First-principles data

TiNbO4 (Cmmm) by PBE => cell volume per atom 11.3 Å3/atom
Ru<sub>2</sub>AsTe (Pmm2, no. 25) by r2SCAN => cell volume per atom 18.1 Å3/atom
Pt3PdGe2Si2 (Pm), +0.75% biaxial strain in the (010) plane by r2SCAN => cell volume per atom 15.8 Å3/atom
CoMnSc<sub>12</sub>Te<sub>4</sub> (P-62m, no. 189) by PBEsol => cell volume per atom 20.9 Å3/atom
TeSe (P3<sub>2</sub>21, no. 154), biaxially strained by -1.6% in the (0001) plane by PBE+D3(BJ) => cell volume per atom 27.3 Å3/atom
WZrSi<sub>4</sub> (F222, no. 22) by MACE-MPA-0 (machine-learned potential) => cell volume per atom 14.9 Å3/atom
NbV<sub>2</sub>TaSi<sub>4</sub> (Pmmm, no. 47), under 4 GPa by PBEsol => cell volume per atom 13.8 Å3/atom
ZrSiC<sub>2</sub> (P6<sub>3</sub>mc, no. 186) by AM05 => cell volume per atom 13.1 Å3/atom